Simulation summary

AgCuPdSn (space group #216), lattice fixed to that of AgCuNiSn
functional: DFT-LDA
density of states within about 0.2 eV of the Fermi energy: 0.297 states/eV per atom
average v_F: 11.02 10⁵ m/s

InGaAlAs3 (space group #156)
functional: SevenNet-l3i5 (machine-learned potential)
remark: without LO-TO splitting
highest Γ-point phonon frequency: 334 cm^-1